Calculated properties

[PBEsol] volume diffusion of Sn in fcc Rh (remark: the same calculation in r2SCAN missed its lab check): Q (formation + migration) = 3.75 eV